DFT results

Crystal, System, Functional, Remark, Result
Ti(NH)Cl3* → TiCl3* + NH* on N/Ti-terminated TiN(100), -, r²SCAN+rVV10//rev-vdW-DF2, this method puts whole depositions too far uphill, reaction energy (each species adsorbed separately) 2.00 eV
a-HfO2 with a surface OH coverage of 6.7 per nm², "reaction O-H* + Hf(NMe2)4 → O-Hf(NMe2)3* + HNMe2 (Hf(NMe2)4 = tetrakis(dimethylamido)hafnium) at a full inhibitor layer of trichloro(propyl)silane (bound by Si(nPr)Cl3 + H* → SiC3H7Cl2* + HCl; 2.5 per nm²), slab cell with a surface area of 1.19 nm²", optB88-vdW//r²SCAN+rVV10, "not checked against measurements; a surface atom is drawn up, over an unknown barrier; one patch of a glass that a learned potential made; other bonds change too", reaction energy (from the separated reactants to the adsorbed products) -0.86 eV
dissociation of adsorbed RuF4 into adsorbed RuF3 and F on Ru(0001), -, r²SCAN+rVV10//rev-vdW-DF2, this method puts whole depositions too far uphill, reaction energy (each species adsorbed separately) -0.37 eV
surface dissociation step CHCHCCH* + * → CHCHCC* + H* on Co/Si-terminated CoSi2(110), -, RPBE//rev-vdW-DF2, not checked against measurements, reaction energy (each species adsorbed separately) 1.00 eV
OH-terminated amorphous InGaZnO4 (6.9 OH/nm²), "reaction O-H* + O-SiCl3* → (O)2SiCl2* + HCl (later ligand exchange; following O-H* + SiCl4 → O-SiCl3* + HCl; the grafted Si is bonded to one O of the surface), lateral cell area of 1.16 nm²", ωB97M-V//r²SCAN+rVV10, not checked against measurements; may be largely strain; one patch of a glass that a learned potential made, "reaction energy (to the separated products) 0.14 eV; reaction energy (to the adsorbed products, before desorption) -0.26 eV; desorption energy of the gaseous product 0.40 eV"
surface dissociation step CH2NH* + * → CH2N* + H* on Al/Rh-terminated RhAl(110), -, r²SCAN+rVV10//rev-vdW-DF2, not checked against measurements, reaction energy (each species adsorbed separately) -0.45 eV
the reaction SiCl* → Cl* + Si* on Si-terminated TiSi(210) (axes b < c < a), -, rev-vdW-DF2, not checked against measurements, reaction energy (each species adsorbed separately) -0.25 eV
a-Al2O3 with a surface OH coverage of 7.2 per nm², "reaction O-H* + Zr(NMe2)4 → O-Zr(NMe2)3* + HNMe2 (Zr(NMe2)4 = tetrakis(dimethylamido)zirconium), slab cell with a surface area of 1.11 nm²", r²SCAN+rVV10, not checked against measurements; one patch of a glass that a learned potential made; the slab has a lower form, reaction energy (from the separated reactants to the adsorbed products) -2.97 eV; reaction energy (from the separated reactants to the separated products) -2.60 eV; desorption energy of the gaseous product 0.37 eV
"Si(100)-(2×1), with one H on each dimer atom", "etch step (*Si)2(*SiH)SiH + H(g) → (*Si)2SiH2 + *SiH (H• breaking the Si-Si dimer bond; doped with As; As in place of a subsurface Si, two bonds from the site), 1.18 nm² cell", RPBE//r²SCAN+rVV10, not checked against measurements, "reaction energy (from the separated reactants to the product) -1.75 eV; reaction energy (from the separated reactants to the product, at the best site found) -1.84 eV"
cyclo[CH(O)CHCH2CH2CHCH]* + O* → cyclo[CH(O)CHCH2CHCHCH]* + OH* on Rh(211), -, RPBE//rev-vdW-DF2, not checked against measurements, reaction energy (each species adsorbed separately) -0.55 eV
amorphous Si3N4 slab terminated by F (4.3 per nm²) and NH (4.3 per nm²), "reaction N-H* + Ru(tmm)(CO)3 → N-Ru(CO)3(tmm·H)* (Ru(tmm)(CO)3 = tricarbonyl(trimethylenemethane)ruthenium), slab cell with a surface area of 1.16 nm²", ωB97M-V//r²SCAN+rVV10, not checked against measurements; its edge-sharing tetrahedra may be unusually reactive; one patch of a glass that a learned potential made; the slab has a lower form, reaction energy (from the separated reactants to the adsorbed products) -0.49 eV
BBB(ads) → B2(ads) + B(ads) on Al-terminated θ-phase CuAl2(001), -, rev-vdW-DF2, not checked against measurements, reaction energy (each species adsorbed separately) 0.21 eV
the reaction MoF* + H* → Mo* + HF* on Si-terminated hexagonal MoSi2(10-11), -, optB88-vdW//rev-vdW-DF2, this method puts whole depositions too far uphill, reaction energy (each species adsorbed separately) 2.05 eV
CC(O)CC(C)O* → CC(C)O* + CCO* on Mo(321), -, rev-vdW-DF2, not checked against measurements, reaction energy (each species adsorbed separately) -0.15 eV
amorphous Ta2O5 with 4.7 OH per nm², "reaction O-H* + Ru(chd)(CO)3 → O-Ru(CO)3(chd·H)* (Ru(chd)(CO)3 = tricarbonyl(1,3-cyclohexadiene)ruthenium), 1.27 nm² cell", r²SCAN+rVV10, not checked against measurements; one patch of a glass that a learned potential made; other bonds change too; the slab has a lower form, reaction energy (from the separated reactants to the adsorbed products) -0.75 eV
the reaction Al(Me-amd)I2* → Al(Me-amd)I* + I* on Al/Ni-terminated NiAl(110), "Me-amd: N,N'-dimethylacetamidinate", rev-vdW-DF2, this method puts whole depositions too far uphill, reaction energy (each species adsorbed separately) -0.36 eV